According to r2SCAN+rVV10, Mo2Se (P-3m1) (on the lattice of Bi2Se) has a mean NN distance of 2.529 Å and a Mo-site bond distance averaged over the first neighbor shell of 2.665 Å.
According to r2SCAN meta-GGA, cadmium ruthenium nickel carbide (CdRuNi2C) (No. 123) (under uniaxial strain of +4.5% in the [100] direction, other dimensions fixed) has a mean NN distance of 2.137 Å, a smallest first-neighbour distance of cadmium of 2.778 Å and a longest Cd–neighbour distance in the first coordination sphere of 2.840 Å.
At the DFT (PBEsol) level, indium bromide (InBr) (No. 63) (-4.5% biaxial strain parallel to (010), zero out-of-plane strain) shows a mean NN distance of 2.982 Å, a smallest first-neighbour distance of bromine of 2.982 Å and a longest Br–neighbour distance in the first coordination sphere of 3.092 Å.
At the r2SCAN meta-GGA level, PtAl4Ga (P4/mmm) (on the lattice of PtAl4Si) shows a mean NN distance of 2.543 Å and an average of the 8 shortest interatomic distances from the Ga site of 2.609 Å.
According to r2SCAN meta-GGA, MoCr2C (Cmcm) (+1.5% uniaxial strain along [100], other dimensions held) has a mean NN distance of 2.145 Å, a smallest first-neighbour distance of molybdenum of 2.301 Å and a longest Mo–neighbour distance in the first coordination sphere of 2.974 Å.
At the rev-vdW-DF2 level, LiHSe (No. 2) (lattice parameters set to InHSe values) shows a mean NN distance of 1.810 Å and an average of the 4 shortest interatomic distances from the Li site of 2.426 Å.
According to r2SCAN meta-GGA, B20 RuGe (P213) (+1.5% uniaxial strain along [001], other dimensions held) has a mean NN distance of 2.457 Å, a smallest first-neighbour distance of ruthenium of 2.457 Å and a longest Ru–neighbour distance in the first coordination sphere of 2.994 Å.
At the DFT (PBEsol) level, Am2O2BrCl (No. 99) (+3% biaxial strain parallel to (100), zero out-of-plane strain) shows a mean NN distance of 2.580 Å, a smallest first-neighbour distance of bromine of 3.238 Å and a longest Br–neighbour distance in the first coordination sphere of 3.528 Å.